Simulation summary

TcPO5 [C2/c]
functional: r²SCAN
distance to the next valence band of its spin: 0.00 eV